DFT results

CuMg$_{5}$O$_{6}$ in C2/m, No. 12, point defect Au$_{Cu}$, 1 of 4 replaced by r2SCAN+rVV10 => largest local spin magnetic moment μ$_{spin}$ 0.670 Bohr magnetons
infinite-layer CuSrO$_{2}$ in P4/mmm, No. 123, point defect Cr$_{Cu}$, 1 of 8 replaced by PBEsol (remark: doubtful: differences from other cells or methods may come from unequal k-meshes, smearings or other settings) => largest local spin magnetic moment μ$_{spin}$ 2.112 Bohr magnetons
Gd2Si2O7 in P21/c by PBEsol => largest local spin magnetic moment μ$_{spin}$ 6.861 Bohr magnetons
MnPbBr$_{4}$ in P2/m, No. 10, ultrathin sheet, thickness of 2 layers by HISS => largest local spin magnetic moment μ$_{spin}$ 4.717 Bohr magnetons